Within PBEsol, trigonal Sr$_2$CdZnO$_2$Te$_2$ in P3m1, no. 156 is found to have a hole mass (harmonic mean over directions) of 0.327 m_e, a shear modulus (Hill average) of 23.39 GPa, a Young's modulus (Hill average) of 60.62 GPa, an elastic constant C11 of 90.83 GPa and an elastic constant C12 of 42.87 GPa.

Within r2SCAN, tetragonal Ba$_4$CuAuSb$_2$ in P4/mmm, no. 123 is found to have a hole mass (harmonic mean over directions) of 0.171 m_e.

Within r2SCAN+D3(BJ), tetragonal BaAu$_2$F$_{12}$ in P-4m2, no. 115 (remark: doubtful) is found to have a hole mass (harmonic mean over directions) of 3.499 m_e.

tetragonal AuBSe$_2$ in I-42d, no. 122 was studied in r2SCAN+D3(BJ)-ATM+SOC (remark: doubtful), where its hole mass (harmonic mean over directions) equals 0.307 m_e.

Within HSE06, monoclinic C$_{12}$H$_{30}$I$_4$N$_2$ in C2/m, no. 12 (remark: doubtful) is found to have a hole mass (harmonic mean over directions) of 3.341 m_e.

Within PBEsol, monoclinic Ba$_2$Pd$_2$TeSeO$_{12}$ in C2, no. 5 (on the lattice of Ca2Pd2TeSeO12) is found to have a hole mass (harmonic mean over directions) of 2.126 m_e.

Within PBEsol, tetragonal Cu$_2$HgTiS$_4$ in I-42m, no. 121 (+1.5% uniaxial strain along [100]) (remark: doubtful: two programs disagree under PBEsol) is found to have a hole mass (harmonic mean over directions) of 0.567 m_e.

monoclinic CdMnS$_2$ in Cm, no. 8 was studied in PBEsol (remark: doubtful), where its hole mass (harmonic mean over directions) equals 0.867 m_e.

Within r2SCAN+D3(BJ), LaH2Br in R-3m (+2.25% shear strain between [11-20] and [0001]) is found to have a hole mass (harmonic mean over directions) of 0.564 m_e, an energy relative to the unstrained cell of 0.265 meV/atom and a shear stress of 0.210 GPa.

Ba3As2S8 in P-3m1 (+1.5% biaxial strain in the (0001) plane, other dimensions held) was studied in PBEsol (remark: doubtful), where its hole mass (harmonic mean over directions) equals 0.713 m_e.

orthorhombic carbon diselenide in Pbcn, no. 60 was studied in r2SCAN+D3(BJ) (remark: doubtful), where its hole mass (harmonic mean over directions) equals 0.799 m_e.

Within HSE06, RbTaO3 in Pm-3m (on the lattice of KTaO3) (remark: doubtful) is found to have a hole mass (harmonic mean over directions) of 1.335 m_e.

Within r2SCAN, AgHg2AlSe4 in I-42m (remark: doubtful) is found to have a hole mass (harmonic mean over directions) of 0.222 m_e.

Within MGGAC, C2H8N6NiS2 in P21/c (at 2 GPa) (remark: doubtful) is found to have a hole mass (harmonic mean over directions) of 4.634 m_e.

BaZrHf2O7 in C2 was studied in r2SCAN, where its hole mass (harmonic mean over directions) equals 2.102 m_e.

Within r2SCAN, rhombohedral Al$_2$PbZrO$_6$ in R3, no. 146 is found to have a hole mass (harmonic mean over directions) of 1.444 m_e and a median energy of the optical transitions of 8.203 eV.

Within PBEsol, 6H-Ba$_3$SrTa$_2$O$_9$ (+1.6% biaxial strain in the (0001) plane) (remark: doubtful) is found to have a hole mass (harmonic mean over directions) of 3.796 m_e.

N in Immm (at 4.5 GPa) was studied in TASK (remark: doubtful), where its hole mass (harmonic mean over directions) equals 3.385 m_e.

Pb2ZrHfO6 in P4mm was studied in LDA, where its hole mass (harmonic mean over directions) equals 0.538 m_e.

Within rSCAN, monoclinic C$_6$H$_8$Br$_2$N$_2$Ni in P2/c, no. 13 (remark: doubtful) is found to have a hole mass (harmonic mean over directions) of 2.966 m_e.

Within PBEsol, tetragonal Ta$_4$Ir$_5$Bi$_5$ in I-4, no. 82 (on the lattice of Ta4Ir5Sb5) is found to have a hole mass (harmonic mean over directions) of 0.665 m_e.

Y2SnTe4 in Cm was studied in TASK, where its hole mass (harmonic mean over directions) equals 0.792 m_e.

Within r2SCAN, tetragonal AcInOSe$_2$ in P4/nmm, no. 129 (on the lattice of AcInOS2) is found to have a hole mass (harmonic mean over directions) of 0.510 m_e.

Within mBJ, tetragonal PZT 50/50 in P4/mmm, no. 123 is found to have a hole mass (harmonic mean over directions) of 0.555 m_e and a median energy of the optical transitions of 6.503 eV.